compound	symmetry	case	functional	result
Hf4SiC2	P21/m	neutral Si vacancy, 28-atom cell	r2SCAN	DOS near E_F (about ±0.4 eV) 0.432 states/eV per atom
rhombohedral NiPd3Sb8	#148	Sb_{Pd}^× defect, calculated in a cell of 24 atoms	HSE06	DOS near E_F (about ±0.4 eV) 0.318 states/eV per atom
cubic Co4HfRu	#216	-	mBEEF	DOS near E_F (about ±0.4 eV) 0.919 states/eV per atom; spin polarization P close to the Fermi level -51.20 %; largest atomic spin magnetic moment 1.704 μ_B
hexagonal LaPt4Zn6	#187	V_{Zn}^× defect (12-fold site), calculated in a cell of 33 atoms	HSE06	DOS near E_F (about ±0.4 eV) 0.311 states/eV per atom